Calculations on F2 adsorbed on fluorinated anatase TiO2(101), with 5.2 terminal F and 5.2 bridging F per nm² (coverage 0.86 per nm², intact) with ωB97M-V//r2SCAN+rVV10 (remark: not checked against measurements; at best metastable, as a reacted form is lower in r2SCAN+rVV10) yield an adsorption energy E_ads (negative = exothermic) of -0.12 eV.